Calculated properties

Crystal, Theory, Remark, Activation energy including any defect formation [eV]
volume diffusion of zinc in rhodium, RPBE, the same calculation in r2SCAN missed its lab check, 3.24